DFT results

Cu6SrO8 [#225] / a test of r2SCAN's magnetic order (no splitting calculated) / mean AM spin splitting at the HSE06 level 0.000 eV
Ca3GeS [Cmcm] / r2SCAN+rVV10 / net spin moment 0.0 μB/atom
Tl2Sb2S [R-3m] / r2SCAN+rVV10 / formation energy -0.2 eV/atom
Hg3As4O12I2 [#2] / r2SCAN+rVV10 / net spin moment 0.0 μB/atom
RhMn3N antiperovskite / r2SCAN / formation energy -0.5 eV/atom
Mo3IrO12 [#1] / r2SCAN+U / formation energy -1.5 eV/atom
Rh3Co2Fe11 [#221], double counting: fixed, bands: r2scan, kelvin: 600 / r2SCAN+DMFT at 600 K with a fixed double counting, paramagnetic / DMFT bandgap E_g in the PM phase 0.0 eV / maximum persistent local moment μ_loc (one Cartesian component, paramagnetic DMFT) 2.41 μ_B / largest unscreened (instantaneous) local moment along one axis within DMFT 2.68 μ_B
V2ScYGe2 [#107], double counting: fixed, bands: r2scan, kelvin: 600 / r2SCAN+DMFT at 600 K with a fixed double counting, paramagnetic / DMFT bandgap E_g in the PM phase 0.0 eV / correlation-induced mass enhancement calculated with DMFT 1.40 / DMFT-calculated electronic heat capacity coefficient per f.u. 23.3 mJ/(mol K²) / maximum persistent local moment μ_loc (one Cartesian component, paramagnetic DMFT) 0.70 μ_B / largest unscreened (instantaneous) local moment along one axis within DMFT 2.00 μ_B
CdCu2SiTeSe3 [#8] / HSE06 / calculated smallest direct band-gap energy E_g,dir 1.38 eV / calculated electronic band gap E_g with SOC included 1.26 eV
ZnCd3Se4 [#215] / r2SCAN+rVV10 / net spin moment 0.0 μB/atom
BaHg2As2O8 [#148] / r2SCAN / formation energy -1.4 eV/atom
Cr4InAgS8 [#216] / HSE06 / calculated band gap E_g 1.3 eV
Ni4Fe3(112) slab [#139] / r2SCAN / surface energy σ 2.3 J/m^2
AuFeSr2S4 [#26] / r2SCAN / formation energy -1.4 eV/atom
AlCr2TiN4 [P3m1] / r2SCAN (remark: the magnetic order is undecided) / maximum local moment m_max 2.43 μ_B / magnetisation μ_0M 0.08 T / magnitude of the spin polarisation of the Fermi-level density of states 12 % / min(E_non-FM) − E_FM -162 meV per magnetic atom
WRh2O6 [#136] / HSE06 / net spin moment 0.0 μB/atom
YScTi2Fe6Al2 [Pm] / r2SCAN / B_0 107 GPa
AgAu2BiO [P21/c] / r2SCAN+rVV10 / formation energy -0.4 eV/atom
GaInSe [#166] / r2SCAN+rVV10 / ρ 5.62 g/cm3 / ΔE vs. competing phases 66 meV/atom / cohesive energy per atom 3.18 eV/atom / N(E_F) 0.09 per eV per atom
ZrCO4 [#2] / r2SCAN+rVV10 / formation energy -2.5 eV/atom
GaAuMn [#194] / r2SCAN / maximum local moment m_max 4.17 μ_B / magnetisation μ_0M 0.00 T / magnitude of the spin polarisation of the Fermi-level density of states 0.00 % / min(E_non-FM) − E_FM -32 meV per magnetic atom
CuYBaO3 [#12] / r2SCAN / formation energy -2.6 eV/atom
Ni5GeO4(BO3)2 [Pnma] / r2SCAN+U / formation energy -1.8 eV/atom
AgSbO3 [#201] / r2SCAN / ρ 6.63 g/cm3 / ΔE vs. competing phases 47 meV/atom / cohesive energy per atom 3.89 eV/atom